Computed values

Calculations on the (10-11) surface of RaAs2O6 [P-31m, trigonal] (film thickness 3.5 Å) with HSE06 hybrid DFT yield a mean distance to the nearest neighbour of 1.835 Å, a distance between the film's outermost nuclei of 2.281 Å and a shortest distance between two atoms of 1.677 Å. With r2SCAN meta-GGA, we obtain for the (110) surface of TaNi2Al3 [P4/mmm, tetragonal] (film thickness 6.1 Å) a mean distance to the nearest neighbour of 2.494 Å, a distance between the film's outermost nuclei of 4.294 Å and a shortest distance between two atoms of 2.383 Å.